Within r2SCAN meta-GGA, LiYO2 (P-4n2) is found to have a total magnetic moment per atom of 0.00 μB/atom.